Simulation summary

Formula; Space group; System; Theory; Computed band gap Eg [eV]
delafossite copper indium oxide; #166; -1% equibiaxial strain in (0001); DFT-PBE; 0.29
wurtzite germanium carbide; -; -; HSE06+D3(BJ)-ATM; 3.21
C1 Zn2; #225; -; revPBE; 0.00
tetragonal potassium acid fluoride; -; -0.75% strain applied along the [100] axis; HSE06@PBE; 9.11
Mo2 S1 Se3; #156; -; HSE06@PBE; 1.11
Al5 Co2; #194; -; WC; 0.00
HfWO5; Pmn21; -; DFT-PBE; 0.72
Cd1 Cu1 O2; #11; -; DFT-PBE; 0.00
In5Ga2PAs6; R3m; +1.5% biaxial strain in the (0001) plane, other dimensions held; DFT-PBE; 0.00
TlI (thallium monoiodide); -; two-dimensional (2D) nanosheet, +1% in-plane biaxial strain; DFT-PBE; 2.78
B12 C2 Zn1; #166; -; DFT-PBE; 0.00
S7 Se1 Sn3 V1; #156; -2% equibiaxial strain in (0001); DFT (LDA); 0.00
SnSi2GeSe8; P2; -; HSEsol; 2.13
soda niter (NaNO3); -; +1.5% equibiaxial strain in (0001); HSE06@PBE; 5.21
Al1 Ga1 N2; #123; +1% [110] uniaxial strain, lateral dimensions fixed; PBE+D3(BJ); 1.08
AuSb3; P4/mmm; on the lattice of AuBi3; rSCAN; 0.00